Simulation summary

cubic gallium selenide (GaSe) (space group F-43m, cubic) by PET-MAD-S 1.6 (machine-learned potential) (remark: doubtful: it includes the strain energy of another functional's geometry) => ΔEf -0.19 eV per atom; vs expt.: GaSe (phase not stated): formation enthalpy -35 kcal/mol, or -0.759 eV/atom (298 K, combustion calorimetry)